First-principles data

## omega-phase titanium, under uniaxial strain of +0.5% in the [1-100] direction
PBEsol results
average transverse strain: -0.130 %

## GaAlN2 in R3m, -0.5% uniaxial strain along [1-100]
PBEsol results
average transverse strain: 0.126 %

## InGaN2 in R-3m, +2% uniaxial strain along [0001]
PBEsol results
average transverse strain: -0.394 %

## C2GeSi in P-4m2, no. 115, under uniaxial strain of -0.5% in the [001] direction
PBEsol results
average transverse strain: 0.132 %

## MgO3Zn2 in I4/mmm, no. 139, under uniaxial strain of -0.75% in the [001] direction
PBEsol results
remark: doubtful
average transverse strain: 0.263 %

## alpha-copper(I) gallium oxide, under uniaxial strain of +2.4% in the [0001] direction
PBEsol results
average transverse strain: -0.695 %